Simulation summary

crystal  symmetry  functional  result
Ge6Si3C  I-4m2  GGA-PBEsol  N(E) within ~0.4 eV of EF 0.097 states/eV per atom
AuAlSe2  I-42d  CAM-B3LYP  calculated band gap Eg 3.76 eV